Simulation summary

r2SCAN run on Ru7B3 (P63mc) finished: formation energy = -0.14 eV/atom
r2SCAN+rVV10 run on Sr5CaSe6 (C2/m), (10-1) surface, ending in Sr5CaSe6 over Sr5CaSe6 finished: tensile surface stress averaged over directions = 0.8 N/m
r2SCAN run on monoclinic cesium hydrogen sulfate(010) surface, top layer a half layer of O, then O, from the bulk band edges finished: ionization energy = 7.41 eV
r2SCAN+rVV10 with HSE06 band edges run on Ca3AsCl3 (Pm-3m), O on Cl's site, in the growth that favours it most (remark: further charges may be stable) finished: formation energy with Fermi level in mid gap = 1.52 eV